DFT results

MACE-MPA-0 (machine-learned potential) gives MnIrRhSn (Pmmm) (cell parameters taken from MnCoIrSn) (remark: without LO-TO splitting) a top zone-centre optical mode of 260 cm^-1.